compound & symmetry & functional & shear modulus of elasticity [GPa] & elastic modulus [GPa] & experimental value \\
\hline
Ni4In2RhRuO12 & R3 & r2SCAN & 65 & 174 & - \\
AlZr3 & Pm-3n & r2SCAN & 54 & 137 & AlZr3 (L1_2, Pm-3m): Young's modulus 135 GPa \\
Al4InN5 & I-4 & r2SCAN & 112 & 283 & - \\
Cs3ICl2 & P4/mmm & r2SCAN+rVV10 & 11 & 27 & - \\
CrAl3O6 & R3 & r2SCAN & 152 & 379 & - \\
Mg6GeSe8 & Fm-3m & r2SCAN & 39 & 95 & - \\
Co3LaKGe3 & P4/nmm & r2SCAN+rVV10 & 17 & 40 & - \\
Ga3InSe5 & P1 & r2SCAN+rVV10 & 15 & 38 & - \\
Nb3TlO6 & R-3 & r2SCAN+rVV10 & 41 & 107 & - \\
In2SiF6 & Fm-3m & r2SCAN & 3 & 9 & - \\
TiZr4C2N3 & C2/m & r2SCAN & 177 & 429 & - \\
TiBeCuKSe3S & Ama2 & r2SCAN & 13 & 33 & - \\
HgAu2 & Cmcm & r2SCAN+D4 & 15 & 42 & - \\
AgPtO2 & Pmmm & r2SCAN & 19 & 55 & - \\
CoVB & Pnma & PBEsol & 155 & 395 & - \\
YBC & Cmcm & PBEsol & 99 & 241 & - \\